- CsSbO₂ (C2/c): DFT-LDA computed band gap 2.42 eV
- BaGa₂SiSe₆ (P1): SOGGA11 computed band gap 2.45 eV; vs observed: BaGa2SiSe6 (trigonal, R3): band gap = 2.88 eV
- CaMnS2O8 (C2/m), on the lattice of CaCoS2O8: PBEsol+DMFT computed band gap 6.32 eV
- CsCl-type MnPd, +1.2% biaxial strain parallel to (001): r2SCAN meta-GGA (remark: not the ground state) computed band gap 0.00 eV; vs observed: unstrained MnPd (P4/mmm): band gap = 0 eV (metallic, no gap)
- yttrium titanium nitride (Y₃TiN₄) (Cmmm), cell parameters taken from Y₃ZrN₄: r2SCAN-L computed band gap 0.00 eV
- WVSiN (Pmm2): HSE06 hybrid DFT computed band gap 0.00 eV
- rubidium lithium copper bromide (RbLiCu₂Br₄) (I222): HSE06 hybrid DFT computed band gap 3.58 eV
- CoSF (P3m1): PBEsol+DMFT computed band gap 0.83 eV
- Ba2MgS2BrCl (I4mm): r2SCAN0 computed band gap 4.49 eV
- Ti₂PtS₄Se₂ (P3m1), cell parameters taken from Hf₂PtS₄Se₂: rSCAN computed band gap 0.24 eV
- Mg-Sc-Cu compound MgScCu (P-62m), cell parameters taken from MgScRh: r2SCAN meta-GGA computed band gap 0.00 eV
- zinc gallium aluminum oxide (Zn₂GaAl₃O₈) (R-3m): DFT-LDA computed band gap 3.57 eV